First-principles data

| Crystal | Functional | Remark | Result |
|---|---|---|---|
| a single Al adatom at a B step (with a triangular microfacet), with Ta in every second site of its edge, of Al(111) | transition-state theory on r2SCAN+rVV10 | this method missed its lab check on barriers; the added element's arrangement is assumed; the prefactor is assumed, and may be tenfold off; only a scale, as the barrier is under 3 kT | exchange-mediated step-descent rate per path, 250 °C 1.9e+11 s⁻¹; exchange-mediated step-descent rate per path, 400 °C 3.4e+11 s⁻¹ |
| a single Co adatom at a B step (with a triangular microfacet) of Ni(111) | transition-state theory on r2SCAN+rVV10 with RPBE's prefactor | this method missed its lab check on barriers; the adatom is metastable, as it's lower once it enters or rearranges the surface; the prefactor is assumed, and may be tenfold off | exchange-mediated step-descent rate per path, 25 °C 1.2e+07 s⁻¹; exchange-mediated step-descent rate per path, 100 °C 1.4e+08 s⁻¹; exchange-mediated step-descent rate per path, 250 °C 2.3e+09 s⁻¹; exchange-mediated step-descent rate per path, 400 °C 1.1e+10 s⁻¹ |
| Nb monomer at a close-packed step on Cu(100) | transition-state theory on r2SCAN+rVV10 | this method missed its lab check on barriers; the adatom is metastable, as it's lower once it enters or rearranges the surface; functionals disagree on its spin; the prefactor is assumed, and may be tenfold off | exchange-mediated step-descent rate per path, 25 °C 1.2e+06 s⁻¹; exchange-mediated step-descent rate per path, 100 °C 2.3e+07 s⁻¹; exchange-mediated step-descent rate per path, 250 °C 6.6e+08 s⁻¹; exchange-mediated step-descent rate per path, 400 °C 4.3e+09 s⁻¹ |
| a single In adatom at an A step (with a square microfacet) of Zn(0001) | transition-state theory on r2SCAN+rVV10 | this method missed its lab check on barriers; the prefactor is assumed, and may be tenfold off | exchange-mediated step-descent rate per path, 25 °C 1.3e+09 s⁻¹; exchange-mediated step-descent rate per path, 100 °C 5.3e+09 s⁻¹; exchange-mediated step-descent rate per path, 250 °C 2.5e+10 s⁻¹; exchange-mediated step-descent rate per path, 400 °C 6e+10 s⁻¹ |
| isolated Pt adatom at the B-type step (triangular microfacet) on Ir(111) | transition-state theory on r2SCAN+rVV10 | this method missed its lab check on barriers; the program warned about an electronic state; the prefactor is assumed, and may be tenfold off | exchange-mediated step-descent rate per path, 25 °C 2.4e-05 s⁻¹; exchange-mediated step-descent rate per path, 100 °C 0.059 s⁻¹; exchange-mediated step-descent rate per path, 250 °C 420 s⁻¹; exchange-mediated step-descent rate per path, 400 °C 58000 s⁻¹ |
| isolated Sb adatom at the A-type step (square microfacet) of Ru(0001) | transition-state theory on PBEsol | the same calculation in r2SCAN+rVV10 missed its lab check on barriers; the prefactor is assumed, and may be tenfold off | exchange-mediated step-descent rate per path, 25 °C 0.0013 s⁻¹; exchange-mediated step-descent rate per path, 100 °C 1.4 s⁻¹; exchange-mediated step-descent rate per path, 250 °C 4300 s⁻¹; exchange-mediated step-descent rate per path, 400 °C 360000 s⁻¹ |
| isolated Fe adatom at the A-type step (square microfacet) of Co(0001) | transition-state theory on RPBE | the same calculation in r2SCAN+rVV10 missed its lab check on barriers; the prefactor is assumed, and may be tenfold off | exchange-mediated step-descent rate per path, 25 °C 390000 s⁻¹; exchange-mediated step-descent rate per path, 100 °C 9e+06 s⁻¹; exchange-mediated step-descent rate per path, 250 °C 3.2e+08 s⁻¹; exchange-mediated step-descent rate per path, 400 °C 2.3e+09 s⁻¹ |
| Mn monomer at a close-packed step on Ag(100) | transition-state theory on PBEsol with r2SCAN+rVV10's prefactor | the same calculation in r2SCAN+rVV10 missed its lab check on barriers; the prefactor is assumed, and may be tenfold off | exchange-mediated step-descent rate per path, 25 °C 1.7e+06 s⁻¹; exchange-mediated step-descent rate per path, 100 °C 3.1e+07 s⁻¹; exchange-mediated step-descent rate per path, 250 °C 8.7e+08 s⁻¹; exchange-mediated step-descent rate per path, 400 °C 5.5e+09 s⁻¹ |
| a single Sn adatom at an A step (with a square microfacet) of Rh(111) | transition-state theory on RPBE with PBEsol's prefactor | the same calculation in r2SCAN+rVV10 missed its lab check on barriers; the prefactor is assumed, and may be tenfold off | exchange-mediated step-descent rate per path, 25 °C 3.5 s⁻¹; exchange-mediated step-descent rate per path, 100 °C 770 s⁻¹; exchange-mediated step-descent rate per path, 250 °C 360000 s⁻¹; exchange-mediated step-descent rate per path, 400 °C 1.1e+07 s⁻¹ |
| isolated Ti adatom at the A-type step (square microfacet) of Pt(111) | transition-state theory on r2SCAN+rVV10 with PBEsol's prefactor | this method missed its lab check on barriers; the program warned about an electronic state; the slab's magnetism may be an artefact; the prefactor is assumed, and may be tenfold off; only a scale, as the barrier is under 3 kT | exchange-mediated step-descent rate per path, 250 °C 3.4e+11 s⁻¹; exchange-mediated step-descent rate per path, 400 °C 5.9e+11 s⁻¹ |
| isolated Co adatom at the A-type step (square microfacet) of Re(0001) | transition-state theory on PBEsol with r2SCAN+rVV10's prefactor | the same calculation in r2SCAN+rVV10 missed its lab check on barriers; functionals disagree on its spin; the prefactor is assumed, and may be tenfold off | exchange-mediated step-descent rate per path, 25 °C 0.34 s⁻¹; exchange-mediated step-descent rate per path, 100 °C 140 s⁻¹; exchange-mediated step-descent rate per path, 250 °C 130000 s⁻¹; exchange-mediated step-descent rate per path, 400 °C 5.6e+06 s⁻¹ |
| isolated Ti adatom at the B-type step (triangular microfacet) on Pd(111) | transition-state theory on RPBE with PBEsol's prefactor | the same calculation in r2SCAN+rVV10 missed its lab check on barriers; the adatom is metastable, as it's lower once it enters or rearranges the surface; the saddle is unconfirmed; the slab's magnetism may be an artefact; the prefactor is assumed, and may be tenfold off; only a scale, as the barrier is under 3 kT | exchange-mediated step-descent rate per path, 100 °C 3.3e+11 s⁻¹; exchange-mediated step-descent rate per path, 250 °C 6.7e+11 s⁻¹; exchange-mediated step-descent rate per path, 400 °C 9.9e+11 s⁻¹ |